bare ruthenium(0001), reaction [C6H13S]* + HfCl4 → Cl* + [C6H13S]HfCl3 at a full inhibitor layer of hexanethiol (bound by HexSH → C6H13S* + ½ H2; 5.7 per nm²), 1.57 nm² cell by r²SCAN+rVV10 (remark: not checked against measurements; the separated products may be too high) → reaction energy from the separated reactants to the separated products 1.90 eV
SiH4(ads) → SiH3(ads) + H(ads) on Mo(110) at a (CH3)3CN precoverage of 2.9 nm⁻², 1.75 nm² cell by optB88-vdW//rev-vdW-DF2 (remark: not checked against measurements; it may split as it lands; an adsorbed state may be short-lived) → reaction energy with each species adsorbed separately -0.40 eV